First-principles data

In5Ge3 [P-1] / r2SCAN / crystallographic density Dx 6.31 g cm⁻³ / cohesive energy 2.93 eV per atom / DOS at EF 0.28 per eV per atom
MoMn2C(120) surface [Pnma] / r2SCAN / surface formation energy 2.3 J/m^2